hexagonal Tl3PO3S (space group P63)
functional: r2SCAN+rVV10
formation enthalpy: -1.37 eV per atom

K2MgIn6 (space group P-3m1)
functional: DFT (r2SCAN)
formation enthalpy: -0.17 eV per atom

C15 MgZn2 (space group Fd-3m)
functional: DFT (r2SCAN)
formation enthalpy: -0.15 eV per atom
expt.: MgZn2 (MgZn2 type (C14), P63/mmc): formation enthalpy = -32.7 kJ/mol (298 K)

monoclinic Ge2TeSe (space group Cm)
functional: DFT (r2SCAN)
formation enthalpy: -0.09 eV per atom

trigonal thallium aluminum molybdate (TlAlMo2O8) (space group P-3m1)
functional: r2SCAN+rVV10
formation enthalpy: -2.26 eV per atom

tetragonal SrTl2Bi (space group P4mm)
functional: DFT (r2SCAN)
formation enthalpy: -0.50 eV per atom

ScRh4Ir (space group C2/m)
functional: DFT-PBEsol
formation enthalpy: -0.41 eV per atom

BeInPO4 (space group Pna21)
functional: r2SCAN+rVV10
formation enthalpy: -2.37 eV per atom

orthorhombic calcium chlorite (Ca(ClO2)2) (space group Ccce)
functional: r2SCAN+rVV10
formation enthalpy: -1.01 eV per atom
expt.: Ca(ClO2)2 (phase not stated): formation enthalpy = -162.1 kcal/mol (298 K)

tetragonal Nb2Pd (space group I4/mmm)
functional: DFT (r2SCAN)
formation enthalpy: -0.01 eV per atom

rhombohedral HoCuSnCl6 (space group R-3)
functional: DFT (r2SCAN)
formation enthalpy: -1.65 eV per atom

tetragonal Cu3Si5P8 (space group P-4)
functional: DFT (r2SCAN)
formation enthalpy: -0.23 eV per atom

rhombohedral Hg3SiF6 (space group R-3)
functional: optB86b-vdW
formation enthalpy: -2.15 eV per atom

V2Pd2Ga (space group I4/mmm)
functional: DFT-PBE
formation enthalpy: -0.29 eV per atom

orthorhombic Lu3CuC4 (space group Immm)
functional: DFT (r2SCAN)
formation enthalpy: -0.34 eV per atom

BaBr2 (space group P-6)
functional: r2SCAN+rVV10
formation enthalpy: -2.55 eV per atom
expt.: BaBr2 (Pnma): formation enthalpy = -180.4 kcal/mol (298 K)

cubic scandium trichloride (ScCl3) (space group Pm-3m)
functional: DFT (r2SCAN)
formation enthalpy: -2.32 eV per atom
expt.: ScCl3 (R-3): formation enthalpy = -2.397 eV/atom (298 K)

cubic caesium hafnium chloride (Cs2HfCl6) (space group Fm-3m)
functional: r2SCAN+rVV10
formation enthalpy: -2.41 eV per atom

MgPd2Si (space group Fm-3m)
functional: DFT (r2SCAN)
formation enthalpy: -0.60 eV per atom

RbPdH2 (space group P4/mmm)
functional: r2SCAN+rVV10
formation enthalpy: -0.24 eV per atom

K3Be2F7 (space group C2221)
functional: r2SCAN+rVV10
formation enthalpy: -3.34 eV per atom

KH4ClF4 (space group P2)
functional: r2SCAN+rVV10
formation enthalpy: -1.80 eV per atom

monoclinic SnPO3F3 (space group P2/c)
functional: r2SCAN+rVV10
formation enthalpy: -2.41 eV per atom

alpha-Ga2O3 (space group R-3c)
functional: DFT (r2SCAN)
formation enthalpy: -2.07 eV per atom
expt.: Ga2O3 (β, C2/m): formation enthalpy = -260.3 kcal/mol (298 K)